Calculated properties

Formula, Case, Method, Remark, Stable charge state at the VBM of amorphous In₃GaZn₂O₈ [e], Defect charge state with the Fermi level at the conduction band edge of amorphous In₃GaZn₂O₈ [e]
interstitial O near the interface of amorphous Al2O3 on amorphous In3GaZn2O8, "2.9 Å into the amorphous Al2O3 from interface 2, bonded to 2 Al + 1 In at charge +2, bonded to 2 Al + 1 Zn at charge -2", TASK, one site in one model; shallow levels aren't counted; includes a wider rearrangement of the stack; the defect moves or rebonds away from this site; its depth differs with its charge, 0.00, -2
In replacing Hf near the interface of an amorphous HfO₂ layer on amorphous In₃GaZn₂O₈, "at a depth of 0.0 Å in amorphous In₃GaZn₂O₈ from interface 1, 6-fold coordinated by O", HISS, one site in one model; shallow levels aren't counted, 1, -1